Simulation summary

## MgF₂(100) on top of NiCl₂(0001)
r2SCAN+rVV10 results
work of separation: 0.186 J/m²
shortest distance across: 3.07 Å
interface dipole: 0.180 eV